At the r²SCAN level, La2MgAu4Ge3 in No. 115 shows a states at Fermi level with spin-orbit coupling of 0.33 per eV per atom.